DFT-PBEsol predicts that YIn₂AlN₄ (space group Cmmm, no. 65) (remark: doubtful: two programs disagree under PBEsol) has a reciprocal of the direction-averaged inverse hole effective mass of 0.443 m₀. DFT-r2SCAN gives Ca₂CdBi₂ (space group Cmc2₁, no. 36) a reciprocal of the direction-averaged inverse hole effective mass of 0.102 m₀, a VRH shear modulus G of 19.09 GPa, a polycrystalline Young's modulus (Hill) of 47.71 GPa, a Poisson's ratio from the Hill-averaged bulk and shear moduli of 0.250 and a polycrystalline longitudinal elastic wave velocity v_l of 2.981 km/s. DFT-r2SCAN predicts that NaLaGeO₄ (space group P4/nmm, no. 129) has a reciprocal of the direction-averaged inverse hole effective mass of 1.550 m₀. DFT-PBEsol gives Ca₂MgTeO₆ (space group C2/m, no. 12) (remark: doubtful) a reciprocal of the direction-averaged inverse hole effective mass of 1.801 m₀. PBEsol+U gives ZnGa2S2Te2 (space group P1) (remark: doubtful) a reciprocal of the direction-averaged inverse hole effective mass of 0.302 m₀. DFT-r2SCAN predicts that ordered AgAl₀.₅In₀.₅O₂ (space group C2/m, no. 12) (remark: doubtful) has a reciprocal of the direction-averaged inverse hole effective mass of 1.106 m₀. DFT-r2SCAN predicts that Hg2Mg3ZnS4Se2 (space group Pm) has a reciprocal of the direction-averaged inverse hole effective mass of 0.358 m₀, a highest Γ-point phonon frequency of the simulation cell of 343.2 1/cm and an alloy formation enthalpy from the R3m parent compounds HgZn₂S₂Se and HgMg₂S₂Se of 5.228 meV per atom. SOGGA predicts that Li2TaNbO6 (space group Imm2) has a reciprocal of the direction-averaged inverse hole effective mass of 1.645 m₀. DFT (LDA) predicts that Cs₂K₂OI₂ (space group I4/mmm, no. 139) has a reciprocal of the direction-averaged inverse hole effective mass of 2.371 m₀, a VRH shear modulus G of 5.19 GPa, a polycrystalline Young's modulus (Hill) of 14.15 GPa, a second-order elastic constant C11 of 34.94 GPa, a second-order elastic constant C12 of 16.10 GPa and a second-order elastic constant C13 of 5.96 GPa. r2SCAN+D3(BJ) predicts that Sc₂H₂IBr₃ (space group P3m1, no. 156) has a reciprocal of the direction-averaged inverse hole effective mass of 1.209 m₀. WC gives Rb2LiAlCl6 (space group Fm-3m) (remark: doubtful) a reciprocal of the direction-averaged inverse hole effective mass of 1.358 m₀. HISS gives BeHgGeS₄ (space group I4̄, no. 82) (remark: doubtful) a reciprocal of the direction-averaged inverse hole effective mass of 0.462 m₀.